Simulation summary

HSE06 predicts that LuScAl2O6 (lutetium scandium aluminum oxide) [Pmc2_1] has a theoretical minimum vertical gap between the valence and conduction bands of 6.60 eV.